We ran r²SCAN on Pd4Au2Cu5(100) surface (C2/m, no. 12) (film thickness 12.8 Å) and found that its surface energy is 1.68 J/m^2.